Y2Co4Ge3P in P4mm / r²SCAN / mean Bader charge on yttrium atoms: 1.73 e / mean Bader charge on cobalt atoms: -0.24 e / mean Bader charge on germanium atoms: -0.52 e / mean Bader charge on phosphorus atoms: -0.93 e
C19H13IN2O2 in P21, No. 4 / r2SCAN+rVV10 / mean Bader charge on carbon atoms: 0.21 e / mean Bader charge on hydrogen atoms: 0.07 e / mean Bader charge on oxygen atoms: -1.23 e / mean Bader charge on nitrogen atoms: -1.29 e / mean Bader charge on iodine atoms: 0.18 e
NiPd3Si4 in P21/m, No. 11 / r²SCAN / mean Bader charge on nickel atoms: -0.33 e / mean Bader charge on palladium atoms: -0.68 e / mean Bader charge on silicon atoms: 0.59 e
Ba3Br5Cl in C2/c, No. 15 / r2SCAN+rVV10 / mean Bader charge on barium atoms: 1.59 e / mean Bader charge on bromine atoms: -0.79 e / mean Bader charge on chlorine atoms: -0.83 e
Ta4Nb4Tc in I4/mmm, No. 139 / r²SCAN / mean Bader charge on tantalum atoms: 0.20 e / mean Bader charge on niobium atoms: 0.09 e / mean Bader charge on technetium atoms: -1.16 e
Ag2PO3F in C2/c, No. 15 / r²SCAN / mean Bader charge on silver atoms: 0.73 e / mean Bader charge on phosphorus atoms: 3.86 e / mean Bader charge on oxygen atoms: -1.48 e / mean Bader charge on fluorine atoms: -0.85 e
NaHgReO4 in Cmcm / r2SCAN+rVV10 / mean Bader charge on sodium atoms: 0.91 e / mean Bader charge on mercury atoms: 0.04 e / mean Bader charge on rhenium atoms: 2.92 e / mean Bader charge on oxygen atoms: -0.97 e
Zr3MnAl3Ge2 in P-62m, No. 189 / r²SCAN / mean Bader charge on zirconium atoms: 1.34 e / mean Bader charge on manganese atoms: -2.81 e / mean Bader charge on aluminum atoms: 1.11 e / mean Bader charge on germanium atoms: -2.26 e
NaRu2O4 in Pnma / r²SCAN / mean Bader charge on sodium atoms: 0.88 e / mean Bader charge on ruthenium atoms: 1.66 e / mean Bader charge on oxygen atoms: -1.05 e
Li3V5O8 in C2/m, No. 12 / r2SCAN+U / mean Bader charge on lithium atoms: 0.91 e / mean Bader charge on vanadium atoms: 1.74 e / mean Bader charge on oxygen atoms: -1.43 e
SrPtBr4 in I-4m2 / r2SCAN+rVV10 / mean Bader charge on strontium atoms: 1.61 e / mean Bader charge on platinum atoms: 0.31 e / mean Bader charge on bromine atoms: -0.48 e
Pd5TlAs in P4/mmm / r²SCAN / mean Bader charge on palladium atoms: -0.12 e / mean Bader charge on thallium atoms: 0.44 e / mean Bader charge on arsenic atoms: 0.17 e
Zr2RuGa3 in P63/mmc, No. 194 / r²SCAN / mean Bader charge on zirconium atoms: 1.28 e / mean Bader charge on ruthenium atoms: -1.35 e / mean Bader charge on gallium atoms: -0.40 e
PtAgZn4 in C2/m, No. 12 / r²SCAN / mean Bader charge on platinum atoms: -0.93 e / mean Bader charge on silver atoms: -0.34 e / mean Bader charge on zinc atoms: 0.32 e
SrAlVO5 in C2/c / r²SCAN / mean Bader charge on strontium atoms: 1.65 e / mean Bader charge on aluminum atoms: 2.59 e / mean Bader charge on vanadium atoms: 2.25 e / mean Bader charge on oxygen atoms: -1.30 e
CaPdSn in Pnma / r²SCAN / mean Bader charge on calcium atoms: 1.39 e / mean Bader charge on palladium atoms: -1.16 e / mean Bader charge on tin atoms: -0.23 e
TiCoGa5 in P4/mmm, No. 123 / r²SCAN / mean Bader charge on titanium atoms: 1.23 e / mean Bader charge on cobalt atoms: -0.57 e / mean Bader charge on gallium atoms: -0.13 e
ScHf5P6 in C2/m, No. 12 / r²SCAN / mean Bader charge on scandium atoms: 1.63 e / mean Bader charge on hafnium atoms: 1.82 e / mean Bader charge on phosphorus atoms: -1.79 e
LaIr6Sn4 in P-6m2, No. 187 / r²SCAN / mean Bader charge on lanthanum atoms: 1.64 e / mean Bader charge on iridium atoms: -0.78 e / mean Bader charge on tin atoms: 0.76 e
Zr4PdAs in P4/mcc / r²SCAN / mean Bader charge on zirconium atoms: 0.81 e / mean Bader charge on palladium atoms: -1.70 e / mean Bader charge on arsenic atoms: -1.54 e
La2HfCo9 in R-3m, No. 166 / r²SCAN / mean Bader charge on lanthanum atoms: 1.07 e / mean Bader charge on hafnium atoms: 1.66 e / mean Bader charge on cobalt atoms: -0.42 e
RbBeGaBr4 in P21/m, No. 11 / r2SCAN+rVV10 / mean Bader charge on rubidium atoms: 0.86 e / mean Bader charge on beryllium atoms: 1.69 e / mean Bader charge on gallium atoms: 0.70 e / mean Bader charge on bromine atoms: -0.81 e
Li7Mg in Fm-3m, No. 225 / r²SCAN / mean Bader charge on lithium atoms: 0.83 e / mean Bader charge on magnesium atoms: -5.82 e
YV6Sn4Ge2 in P6/mmm / r²SCAN / mean Bader charge on yttrium atoms: 1.62 e / mean Bader charge on vanadium atoms: 0.57 e / mean Bader charge on tin atoms: -0.62 e / mean Bader charge on germanium atoms: -1.29 e